Simulation summary

DFT-PBEsol run on Ba₃In₃Ge₂SbO₁₄ in P321, no. 150 finished: isotropic shear modulus μ (Hill approximation) = 19.96 GPa, Young's modulus E in the Hill approximation = 55.61 GPa, elastic stiffness coefficient c11 = 110.2 GPa, elastic stiffness coefficient c12 = 75.92 GPa, elastic stiffness coefficient c13 = 63.21 GPa
GW (G₀W₀@PBE) run on CoMn in Pm3̄m, no. 221 finished: mean density of states in a window of roughly ±0.2 eV centred on E_F = 0.831 states/eV per atom, near-E_F spin polarization = 88.35 %
SG4 run on ZrMoN in P4/nmm, no. 129 finished: cell volume per atom = 13.2 Å³/atom
EAM (force field) run on Mg₃Zr₂TiPd₆ in Immm, no. 71 finished: cell volume per atom = 17.9 Å³/atom